Computed values

| Crystal | System | Theory | Remark | d(Si–N) between the attacked and leaving atoms [Å] | Distance between the attacked Si and the O of the molecule [Å] | Distance d(O–H) between the molecule's O and the H being transferred [Å] | Leaving N–transferred H separation [Å] |
|---|---|---|---|---|---|---|---|
| amorphous Si2N2O | reaction Si-N + CH3OH → Si-OCH3 + H-N of one molecule with one Si-N bond, at one 1.75 Å bond picked as typical, with the attacked Si bonded to 1 O and 3 N, and the leaving N to 3 Si at angles of 87° and 134° to the bond, with the molecule beside it, before it reacts | r2SCAN+rVV10 | a learned potential made the glass; other bonds change too | 1.76 | 3.47 | 0.98 | 3.77 |